monoclinic FeNaO2 (No. 12), -2% [001] uniaxial strain; DFT-PBEsol; unit-cell parameter a: 5.341 Å; unit-cell parameter b: 2.958 Å; unit cell dimension c: 5.476 Å; ρ: 4.484 g/cm^3; average nearest-neighbour interatomic distance: 2.084 Å; smallest first-neighbour distance of sodium: 2.325 Å; vs experimental value: unstrained FeNaO2 (phase not stated): density = 4.05 g/cm³
4H-SiC, initial space group P63mc, form 1; DFT-PBE; unit-cell parameter a: 3.094 Å; unit cell dimension c: 10.13 Å; ρ: 3.172 g/cm^3; average nearest-neighbour interatomic distance: 1.894 Å; smallest separation between any silicon atom and another atom: 1.893 Å; vs experimental value: a = 3.073, c = 10.053 Å (4H, 300 K, X-ray diffraction), density = 3.21 g/cm³ (4H)
rutile-type MnF2; DFT-PBEsol; unit-cell parameter a: 4.854 Å; unit cell dimension c: 3.273 Å; ρ: 4.003 g/cm^3; average nearest-neighbour interatomic distance: 2.080 Å; vs experimental value: a = 4.87, c = 3.3 Å (rutile), density = 3.891 g/cm³ (298 K)
FeNiSSe (Pmm2), +2% biaxial strain in the (001) plane; rev-vdW-DF2; unit-cell parameter a: 3.748 Å; unit-cell parameter b: 3.762 Å; unit cell dimension c: 4.988 Å; ρ: 5.327 g/cm^3; average nearest-neighbour interatomic distance: 2.249 Å; smallest first-neighbour distance of iron: 2.214 Å